Calculated properties

compound  case  functional  remark  log10 of the equilibrium monomer fraction at 100 °C, per formula unit  log10 of the equilibrium monomer fraction at 200 °C, per formula unit  log10 of the equilibrium monomer fraction at 300 °C, per formula unit  log10 of the equilibrium monomer fraction at 400 °C, per formula unit
gaseous WOF4  partial pressure 10 Pa in 100 Pa of N₂  ωB97M(2)//PBE0-D3(BJ)  not checked against measurements  0.0  0.0  0.0  0.0
gaseous MoOF4  10 Pa in 100 Pa of N2  ωB97M-V//PBE0-D3(BJ)  not checked against measurements  0.0  0.0  0.0  0.0
gaseous NbF5  partial pressure 10 Pa in 100 Pa of N₂  ωB97M(2)//PBE0-D3(BJ)  not checked against measurements  -0.8  0.0  0.0  0.0
gaseous NiCl2  partial pressure 10 Pa in 100 Pa of N₂  ωB97M(2)//PBE0-D3(BJ)  not checked against measurements; a ground state's spin is unsure  -3.6  -1.6  -0.4  0.0
gaseous Co(CO)4  10 Pa in 100 Pa of N2  CCSD(T)//PBE0-D3(BJ)  not checked against measurements; a large T1 diagnostic  -1.1  0.0  0.0  0.0
gaseous MoO2I2  partial pressure 10 Pa in 100 Pa of N₂  ωB97M(2)//PBE0-D3(BJ)  not checked against measurements  0.0  0.0  0.0  0.0
gaseous ScCl3  partial pressure 10 Pa in 100 Pa of N₂  PBE0-D3(BJ)  not checked against measurements  -7.5  -4.6  -2.6  -1.3
gaseous MoO2Br2  partial pressure 10 Pa in 100 Pa of N₂  r²SCAN-D4//PBE0-D3(BJ)  not checked against measurements  0.0  0.0  0.0  0.0